{"compound": "Co(CO)3(ads) → Co(CO)2(ads) + CO(ads) on CoSi2(111) with Si termination", "method": "harmonic transition-state theory on RPBE//rev-vdW-DF2", "remark": "no saddle, as the path falls straight to the products", "log10 of the rate constant of the forward reaction in s⁻¹ at 200 °C": 8.6, "log10 of the rate constant of the forward reaction in s⁻¹ at 300 °C": 9.2, "log10 of the rate constant of the forward reaction in s⁻¹ at 400 °C": 9.6, "log10 of the reverse rate constant in s⁻¹ at 300 °C, per site at unit coverages": 1.0}
{"compound": "gas-phase reaction CoCp(CO)(thf) → CoCp(thf) + CO", "system": "thf: tetrahydrofuran", "method": "ωB97M-V//PBE0-D3(BJ)", "remark": "this method missed its lab check; the functionals disagree widely; a ground state's spin is unsure", "bond dissociation enthalpy (BDE) at 298 K [kJ mol⁻¹]": 116.1, "Gibbs energy change on reaction at 298 K and 1 bar [kJ mol⁻¹]": 70, "Gibbs energy change on reaction at 500 K and 1 bar [kJ mol⁻¹]": 37, "Gibbs energy change on reaction at 700 K and 1 bar [kJ mol⁻¹]": 5}
{"compound": "gas-phase reaction YCp2(NH2) → YCp2 + NH2", "method": "ωB97M-V//PBE0-D3(BJ)", "remark": "not checked against measurements", "bond dissociation enthalpy (BDE) at 298 K [kJ mol⁻¹]": 427.5, "Gibbs energy change on reaction at 298 K and 1 bar [kJ mol⁻¹]": 379, "Gibbs energy change on reaction at 500 K and 1 bar [kJ mol⁻¹]": 345, "Gibbs energy change on reaction at 700 K and 1 bar [kJ mol⁻¹]": 312}
{"compound": "amorphous HfO2 with 6.7 OH/nm²", "system": "reaction O-H* + Mo(C6H6)2 → O-Mo(C6H6)(C6H6·H)*, 1.19 nm² supercell, gas pressure 10 Pa", "method": "transition-state theory on r²SCAN+rVV10", "remark": "this method missed its lab check on sticking probabilities; a lower path may exist; a structure isn't fully relaxed; one patch of a glass that a learned potential made; the product can fall back, so it assumes a further step that takes 1 s; with estimated vibrations", "log10 of the net rate per site in s⁻¹ at 150 °C, ignoring competing reactions": -11.8, "log10 of the net rate per site in s⁻¹ at 250 °C, ignoring competing reactions": -11.7, "log10 of the net rate per site in s⁻¹ at 350 °C, ignoring competing reactions": -11.8, "log10 of the net rate per site in s⁻¹ at 450 °C, ignoring competing reactions": -12.0}